Simulation summary

chalcopyrite CuGaSe2 in I-42d; r²SCAN+rVV10; surface energy weighted by Wulff facet area fractions 0.601 J m⁻²; proportion of the equilibrium particle surface occupied by the dominant facet type 45 %; flatness of the equilibrium crystal habit 1; crystal elongation from the Wulff construction 1.17; ECS sphericity 0.92; energy of formation of a 5 nm nanocrystal -0.456 eV atom⁻¹